formula & symmetry & theory & result \\
\hline
Nb2Mn3Fe & P63/mmc & r2SCAN & d(log moment)/d(log volume) 2.31; modulus of hydrostatic compression 139 GPa \\
Zr3Au4 & I4/mmm & r2SCAN & G 58.9 GPa; Young's modulus (Y) 156 GPa; Poisson ratio 0.32; ρ_calc 13 g/cm3; modulus of hydrostatic compression 147 GPa; universal anisotropy index A^U 1.0 \\
Cs3Pu2ZrSe6 & C2/m & r²SCAN+rVV10 & Pu magnetic moment 5.01 μ_B; Zr magnetic moment 0.24 μ_B \\
YScZn & Pnma & r2SCAN & plasma energy ħω_p 1.40 eV; root-mean-square Fermi velocity 2.91 ×10⁵ m/s; ρ0 × λ 76.7 ×10⁻¹⁶ Ω m²; smallest intraband plasma frequency 1.24 eV; ħω_p (max) 1.50 eV; ρλ along the most favorable axis 64.5 ×10⁻¹⁶ Ω m² \\
TiNbPtAl & Pmmm & r2SCAN & absorption cross section per unit volume of a small sphere in water from 400 to 700 nm 18 μm²/μm³; absorption cross section per unit volume of a small sphere in water from 700 to 1350 nm 4.5 μm²/μm³ \\
orthorhombic PdS2 & - & r²SCAN+rVV10 & palladium 4d occupation number per atom 8.9; DOS-weighted average of E − E_VBM over occupied Pd 4d states -3.62 eV; sulfur 3p occupation number per atom 4.2; DOS-weighted average of E − E_VBM over occupied S 3p states -4.99 eV \\
Na5InCl6 & C2/m & r²SCAN+rVV10 & conduction-band density-of-states effective mass 1.1 mₑ; Nc at 300 K 2.8e+19 per cm³; energy difference between the first and second conduction bands 0.78 eV; hole eff. mass 4.4 mₑ; valence band DOS mass 11 mₑ; hole effective density of states (Nv) at 300 K 9.7e+20 per cm³ \\
La2MgAu3Ge4 & P-4m2 & r2SCAN & mean Bader atomic volume of lanthanum 22.9 Å^3; mean Bader atomic volume of magnesium 6.4 Å^3; mean Bader atomic volume of gold 25.1 Å^3; mean Bader atomic volume of germanium 21.3 Å^3 \\
SrLa2WO7 & P21/c & r2SCAN & mean Bader atomic volume of strontium 16.8 Å^3; mean Bader atomic volume of lanthanum 17.8 Å^3; mean Bader atomic volume of tungsten 8.7 Å^3; mean Bader atomic volume of oxygen 13.7 Å^3 \\
Pt2HfGa & P63/mmc & r2SCAN & plasma energy ħω_p 4.40 eV; root-mean-square Fermi velocity 5.28 ×10⁵ m/s; ρ0 × λ 15.7 ×10⁻¹⁶ Ω m²; smallest intraband plasma frequency 2.64 eV; ħω_p (max) 5.05 eV; ρλ along the most favorable axis 12.4 ×10⁻¹⁶ Ω m² \\
Sr2IBrF2 & P4mm & r²SCAN+rVV10 & computed lowest direct bandgap including spin-orbit interaction 4.84 eV \\
MgMn2Pd5 & I4/mmm & r2SCAN & ε2^inter(3 eV) 12; ε2^inter(5 eV) 5.0 \\
CoSnF4 & C2 & r²SCAN+U & cobalt 3d occupation number per atom 7.1; DOS-weighted average of E − E_VBM over occupied Co 3d states -2.35 eV; tin 5s occupation number per atom 1.7; DOS-weighted average of E − E_VBM over occupied Sn 5s states -3.64 eV; tin 5p occupation number per atom 0.9; DOS-weighted average of E − E_VBM over occupied Sn 5p states -3.78 eV \\
Na2Ce(CO3)(PO4) & P21/m & r²SCAN+U & net magnetization 0.1 μB per atom \\
NaCa2CrCl8 & P2/m & r²SCAN+U+rVV10 & ΔEf -2.1 eV atom⁻¹ \\
Mg3Zn9Al2 & Immm & r2SCAN & optical dielectric constant (real part, 633 nm) -18; dielectric loss factor ε″ at 633 nm wavelength 37 \\
MnTa2S6 & C2/m & HSE06 & computed direct gap Eg^dir 0.62 eV; bandgap calculated with spin–orbit coupling (SOC) 0.51 eV \\
Au2InSb & R-3m & r2SCAN & unscreened free-electron (Drude) plasma energy 8.53 eV; energy of the lowest plasmon mode 9.97 eV; LSPR quality factor −ε′/ε″ (λ = 633 nm) 1.3; solar absorptance αs (opaque) 16 %; T_vis of a 10 nm film 18 %; hyperbolic bandwidth 0.00 eV \\
Ba2AgIn & P4/mmm & r2SCAN & absorption cross section per unit volume of a small sphere in water from 400 to 700 nm 30 μm²/μm³; absorption cross section per unit volume of a small sphere in water from 700 to 1350 nm 9.0 μm²/μm³ \\
PbBiO(AsO4) & C2/m & r²SCAN+SOC & r²SCAN bandgap including SOC 2.77 eV \\
KCoZrS3 & Cmcm & r2SCAN & conduction-band density-of-states effective mass 3.9 mₑ; Nc at 300 K 1.9e+20 per cm³; gap to the next-higher conduction band in the same spin channel 0.00 eV; hole eff. mass 0.63 mₑ; valence band DOS mass 1.8 mₑ; hole effective density of states (Nv) at 300 K 5.8e+19 per cm³ \\
Cu5AgZn6 & Cmmm & r2SCAN & electric field gradient Vzz at Ag 2.56 ×10²¹ V/m²; quadrupole asymmetry parameter for silver 0.03 \\
Ca2Cu2Ag & P4/mbm & r2SCAN & hyperbolic bandwidth 0.00 eV; mean interband ε″ (800–2500 nm) 35 \\
SrBePF & P4/nmm & r2SCAN & phosphorus 3p occupation number per atom 4.1; DOS-weighted average of E − E_VBM over occupied P 3p states -2.38 eV; fluorine 2p occupation number per atom 5.8; DOS-weighted average of E − E_VBM over occupied F 2p states -5.64 eV \\